{"formula": "Mg3S2", "sg": "R32", "xc": "DFT-PBEsol", "density of states N(E) averaged over approximately E_F ± 0.2 eV [states/eV per atom]": 0.435}
{"formula": "γ-molybdenum monocarbide", "xc": "PBE+SOC", "density of states N(E) averaged over approximately E_F ± 0.2 eV [states/eV per atom]": 0.218, "mean carrier speed at the Fermi energy [10⁵ m/s]": 5.477}
{"formula": "Mo3Ni", "sg": "Pm-3m", "xc": "DFT (LDA)", "density of states N(E) averaged over approximately E_F ± 0.2 eV [states/eV per atom]": 0.801, "mean carrier speed at the Fermi energy [10⁵ m/s]": 5.440}
{"formula": "Ga2CS", "sg": "P6_3/mmc", "case": "constrained to the Ti2CS lattice", "xc": "DFT (r2SCAN)", "density of states N(E) averaged over approximately E_F ± 0.2 eV [states/eV per atom]": 0.133}
{"formula": "AlCuTi2", "sg": "I4/mmm", "xc": "DFT (LDA)", "density of states N(E) averaged over approximately E_F ± 0.2 eV [states/eV per atom]": 1.170, "mean carrier speed at the Fermi energy [10⁵ m/s]": 3.228}
{"formula": "GaInAsP3", "sg": "P3m1", "xc": "DFT (r2SCAN)", "density of states N(E) averaged over approximately E_F ± 0.2 eV [states/eV per atom]": 0.124}
{"formula": "Zr3CN2", "sg": "P-3m1", "xc": "PBEsol+SOC", "density of states N(E) averaged over approximately E_F ± 0.2 eV [states/eV per atom]": 0.296}
{"formula": "MoHf3N4", "sg": "P-6m2", "case": "constrained to the Nb3MoN4 lattice", "xc": "DFT (r2SCAN)", "density of states N(E) averaged over approximately E_F ± 0.2 eV [states/eV per atom]": 0.473}
{"formula": "C54 TiSi2", "sg": "Fddd", "case": "-1% biaxial strain in the (001) plane", "xc": "PW91", "density of states N(E) averaged over approximately E_F ± 0.2 eV [states/eV per atom]": 0.363}
{"formula": "Ba2N", "sg": "R-3m", "case": "at 2 GPa", "xc": "r2SCAN+rVV10", "density of states N(E) averaged over approximately E_F ± 0.2 eV [states/eV per atom]": 0.596, "mean carrier speed at the Fermi energy [10⁵ m/s]": 2.939}
{"formula": "TiZrSi4", "sg": "F222", "xc": "DFT-PBEsol", "density of states N(E) averaged over approximately E_F ± 0.2 eV [states/eV per atom]": 0.350, "free-carrier plasma energy averaged over all directions [eV]": 5.245, "product of resistivity and electron mean free path, averaged over directions [10⁻¹⁶ Ω m²]": 12.42}
{"formula": "ZrNb3N4", "sg": "P-6m2", "case": "constrained to the Hf3ZrN4 lattice", "xc": "DFT (LDA)", "density of states N(E) averaged over approximately E_F ± 0.2 eV [states/eV per atom]": 0.345}